macedonite (PbTiO3), As(i), with the pure elements as reservoirs | HSE (remark: a lower state may be missing; not checked against measurements) | formation energy for EF in the middle of the band gap: 3.08 eV | most stable charge state with the Fermi level at midgap: 3 e | energy of formation for net charge +3 with the electron chemical potential at the VBM: -1.64 eV | energy of formation for net charge -1 with the electron chemical potential at the VBM: 7.25 eV
cubic SrTiO3 (Pm-3m), interstitial Cu, with the pure elements as reservoirs | rev-vdW-DF2 with HSE06 band edges (remark: a lower state may be missing; not checked against measurements) | formation energy for EF in the middle of the band gap: 2.65 eV | most stable charge state with the Fermi level at midgap: 2 e
wurtzite CdS (P63mc), Ru on Cd's site, with the pure elements as reservoirs | HSE (remark: a hybrid suits this metal reservoir poorly; not checked against measurements) | formation energy for EF in the middle of the band gap: 2.40 eV | most stable charge state with the Fermi level at midgap: 0.00 e | energy of formation for net charge +2 with the electron chemical potential at the VBM: 0.67 eV | energy of formation for net charge +1 with the electron chemical potential at the VBM: 1.37 eV | energy of formation for net charge 0 with the electron chemical potential at the VBM: 2.40 eV
Y3Al5O12 garnet, Hf(Y), with the pure elements as reservoirs | HSE (remark: a hybrid suits this metal reservoir poorly; not checked against measurements) | formation energy for EF in the middle of the band gap: 0.36 eV | most stable charge state with the Fermi level at midgap: 1 e | energy of formation for net charge +1 with the electron chemical potential at the VBM: -2.79 eV | energy of formation for net charge 0 with the electron chemical potential at the VBM: 2.69 eV
Cu2O (Pn-3m), Si on Cu's site, with the pure elements as reservoirs | rev-vdW-DF2 with HSE06 band edges (remark: not checked against measurements) | formation energy for EF in the middle of the band gap: 0.06 eV | most stable charge state with the Fermi level at midgap: 1 e
distorted-rutile NbO2 (I41/a, no. 88), H(O), on the 16f site with 3 Nb neighbours at a mean 2.04 Å, with the pure elements as reservoirs | HSE (remark: a lower state may be missing; not checked against measurements) | formation energy for EF in the middle of the band gap: 4.40 eV | most stable charge state with the Fermi level at midgap: 1 e | energy of formation for net charge +1 with the electron chemical potential at the VBM: 3.65 eV | energy of formation for net charge -1 with the electron chemical potential at the VBM: 6.10 eV
beta-MoSi2 (P6222), interstitial Zn, with the pure elements as reservoirs | rev-vdW-DF2 with HSE06 band edges (remark: an unsure finite-size correction; a lower state may be missing; not checked against measurements) | formation energy for EF in the middle of the band gap: 6.30 eV | most stable charge state with the Fermi level at midgap: 2 e
cubic diamond (C), Mg(C), with the pure elements as reservoirs | HSE (remark: not checked against measurements) | formation energy for EF in the middle of the band gap: 11.15 eV | most stable charge state with the Fermi level at midgap: -1 e | energy of formation for net charge +1 with the electron chemical potential at the VBM: 10.37 eV | energy of formation for net charge 0 with the electron chemical potential at the VBM: 11.73 eV | energy of formation for net charge -1 with the electron chemical potential at the VBM: 13.80 eV | energy of formation for net charge -2 with the electron chemical potential at the VBM: 16.75 eV
B1 MgO, K(Mg), with the pure elements as reservoirs | rev-vdW-DF2 with HSE06 band edges (remark: not checked against measurements) | formation energy for EF in the middle of the band gap: 5.49 eV | most stable charge state with the Fermi level at midgap: -1 e
polar orthorhombic ZrO2, Nb(Zr), with the pure elements as reservoirs | HSE (remark: a hybrid suits this metal reservoir poorly; not checked against measurements) | formation energy for EF in the middle of the band gap: 2.16 eV | most stable charge state with the Fermi level at midgap: 1 e | energy of formation for net charge +1 with the electron chemical potential at the VBM: -0.60 eV | energy of formation for net charge 0 with the electron chemical potential at the VBM: 3.28 eV | energy of formation for net charge -1 with the electron chemical potential at the VBM: 7.67 eV
o-HfO2 (Pca21, no. 29), Li(i), with the pure elements as reservoirs | HSE (remark: a lower state may be missing; not checked against measurements) | formation energy for EF in the middle of the band gap: -0.27 eV | most stable charge state with the Fermi level at midgap: 1 e | energy of formation for net charge +1 with the electron chemical potential at the VBM: -3.31 eV
GeSi3 (P-4m2, no. 115), F(Ge), an ordered alloy, with the pure elements as reservoirs | rev-vdW-DF2 with HSE06 band edges (remark: not checked against measurements) | formation energy for EF in the middle of the band gap: -0.57 eV | most stable charge state with the Fermi level at midgap: 0.00 e
GaAl7N8 (Cm, no. 8), H(i), an ordered alloy, with the pure elements as reservoirs | HSE (remark: a lower state may be missing; not checked against measurements) | formation energy for EF in the middle of the band gap: 1.54 eV | most stable charge state with the Fermi level at midgap: 1 e | energy of formation for net charge +1 with the electron chemical potential at the VBM: -1.08 eV | energy of formation for net charge -1 with the electron chemical potential at the VBM: 5.21 eV
BiSbTe3 (P2/m, no. 10), Hf(Bi), an ordered alloy, with the pure elements as reservoirs | HSE (remark: an unsure finite-size correction; a hybrid suits this metal reservoir poorly; not checked against measurements) | formation energy for EF in the middle of the band gap: -1.87 eV | most stable charge state with the Fermi level at midgap: 1 e | energy of formation for net charge +1 with the electron chemical potential at the VBM: -2.18 eV
B4 ZnO, Hf(Zn), with the pure elements as reservoirs | rev-vdW-DF2 with HSE06 band edges (remark: not checked against measurements) | formation energy for EF in the middle of the band gap: -5.31 eV | most stable charge state with the Fermi level at midgap: 2 e
rhombohedral AlF3, C(Al), with the pure elements as reservoirs | HSE (remark: not checked against measurements) | formation energy for EF in the middle of the band gap: 13.24 eV | most stable charge state with the Fermi level at midgap: 1 e | energy of formation for net charge +1 with the electron chemical potential at the VBM: 7.97 eV | energy of formation for net charge 0 with the electron chemical potential at the VBM: 14.27 eV | energy of formation for net charge -1 with the electron chemical potential at the VBM: 20.67 eV | energy of formation for net charge -2 with the electron chemical potential at the VBM: 28.81 eV
zinc blende GaAs (F-43m, no. 216), F(As), with the pure elements as reservoirs | rev-vdW-DF2 with HSE06 band edges (remark: not checked against measurements) | formation energy for EF in the middle of the band gap: -1.12 eV | most stable charge state with the Fermi level at midgap: 0.00 e
zinc blende InSb (F-43m, no. 216), H(Sb), with the pure elements as reservoirs | r²SCAN+rVV10 with HSE06 band edges (remark: an unsure finite-size correction; not checked against measurements) | formation energy for EF in the middle of the band gap: 2.59 eV | most stable charge state with the Fermi level at midgap: 0.00 e
h-BN (P63/mmc), interstitial Ar, with the pure elements as reservoirs | rev-vdW-DF2 with HSE06 band edges (remark: a lower state may be missing; not converged with the cell's size; not checked against measurements) | formation energy for EF in the middle of the band gap: 3.58 eV | most stable charge state with the Fermi level at midgap: 0.00 e
α-TeO2 (P41212, no. 92), F(O), with the pure elements as reservoirs | r²SCAN with HSE06 band edges (remark: not checked against measurements) | formation energy for EF in the middle of the band gap: -0.96 eV | most stable charge state with the Fermi level at midgap: 1 e
zinc-blende GeSi (F-43m), Al on Ge's site, with the pure elements as reservoirs | r²SCAN with HSE06 band edges (remark: not checked against measurements) | formation energy for EF in the middle of the band gap: 0.51 eV | most stable charge state with the Fermi level at midgap: -1 e
zinc-blende AlAs (F-43m), W on Al's site, with the pure elements as reservoirs | rev-vdW-DF2 with HSE06 band edges (remark: not checked against measurements) | formation energy for EF in the middle of the band gap: 4.05 eV | most stable charge state with the Fermi level at midgap: 1 e
wurtzite CdSe (P63mc, no. 186), Fe(Cd), with the pure elements as reservoirs | r²SCAN+rVV10 with HSE06 band edges (remark: not checked against measurements) | formation energy for EF in the middle of the band gap: 1.05 eV | most stable charge state with the Fermi level at midgap: 1 e
zinc blende ZnSe, Br(Se), with the pure elements as reservoirs | HSE (remark: not checked against measurements) | formation energy for EF in the middle of the band gap: 0.25 eV | most stable charge state with the Fermi level at midgap: 1 e | energy of formation for net charge +1 with the electron chemical potential at the VBM: -0.96 eV